ReIr$_{3}$Al$_{5}$ (Cmmm) was studied in DFT-r2SCAN, where its E$_{f}$ equals -0.81 eV per atom.

Within DFT-r2SCAN, CuTa$_{15}$Si$_{6}$N$_{24}$ (P-62m) is found to have an E$_{f}$ of -1.23 eV per atom.

Within DFT-r2SCAN, Y2AgGaO5 (P31m) is found to have an E$_{f}$ of -2.76 eV per atom.

Ca$_{36}$N$_{11}$HTe$_{18}$ (C2) was studied in HSEsol, where its E$_{f}$ equals -1.43 eV per atom.

Sr$_{4}$AgO$_{4}$(O$_{2}$) (C2/c) was studied in DFT-r2SCAN, where its E$_{f}$ equals -2.18 eV per atom.

Within DFT-r2SCAN, Sc$_{3}$Ni$_{7}$B$_{2}$ (P6$_{3}$/mmc) is found to have an E$_{f}$ of -0.55 eV per atom.

Within r²SCAN+rVV10, Sc$_{3}$Ge$_{10}$SbTe$_{16}$ (P-1) is found to have an E$_{f}$ of -0.36 eV per atom.

Within DFT-r2SCAN, TaIr7 (P4/mmm) (no spin) is found to have an E$_{f}$ of -0.35 eV per atom.

Within DFT-r2SCAN, K$_{2}$BaIrO$_{4}$ (I-4m2) is found to have an E$_{f}$ of -1.74 eV per atom.

L12 Pt$_{3}$In was studied in DFT-r2SCAN, where its E$_{f}$ equals -0.43 eV per atom.

Within r²SCAN+rVV10, LiCd$_{2}$Zn$_{2}$AlS$_{6}$ (I-42d) is found to have an E$_{f}$ of -1.08 eV per atom.

BaLaFeHfO$_{6}$ (Pc) was studied in DFT-HSE06, where its E$_{f}$ equals -3.06 eV per atom.

KMo$_{2}$O$_{5}$ (Pnma) was studied in DFT-r2SCAN, where its E$_{f}$ equals -2.06 eV per atom.

Within DFT-r2SCAN, V14Si5O24 (P-3m1) is found to have an E$_{f}$ of -2.54 eV per atom.

Within DFT-r2SCAN, Nd$_{2}$Pd$_{2}$O$_{7}$ (Fd-3m) is found to have an E$_{f}$ of -2.03 eV per atom.

Within DFT-r2SCAN, Lu$_{3}$Mg$_{2}$GaGe$_{2}$O$_{12}$ (P1) is found to have an E$_{f}$ of -2.85 eV per atom.

Within DFT-r2SCAN, Gd$_{8}$Si$_{4}$O$_{19}$ (P1) is found to have an E$_{f}$ of -3.49 eV per atom.

Bi7Ni4PO24 (Pmm2) was studied in r²SCAN+U, where its E$_{f}$ equals -1.12 eV per atom.

Bi$_{30}$MoSbSe$_{40}$S$_{8}$ (P1) was studied in r²SCAN+rVV10, where its E$_{f}$ equals -0.35 eV per atom.

WNiPt (Ama2) was studied in DFT-r2SCAN, where its E$_{f}$ equals -0.20 eV per atom.

RaSc$_{2}$Os (Cmcm) was studied in DFT-r2SCAN, where its E$_{f}$ equals -0.27 eV per atom.

Cd$_{2}$Al$_{4}$Cr$_{3}$Te$_{12}$ (P-3m1) was studied in r²SCAN+rVV10, where its E$_{f}$ equals -0.46 eV per atom.

Within DFT-r2SCAN, B13N11 (C2/m) is found to have an E$_{f}$ of -1.11 eV per atom.

Within r²SCAN+rVV10, Cs$_{3}$AlP$_{2}$ (C2/m) is found to have an E$_{f}$ of -0.59 eV per atom.